DFT results

* gallium(III) arsenide, pair made of carbon on the arsenic site and an arsenic-on-gallium antisite, q = -1, C3v: HSE06 at r2SCAN's lattice (remark: the cell may be too small) mean distance from C to 3 Ga neighbours (for the defect's C, 64-site cell, one k-point) 2.059 Å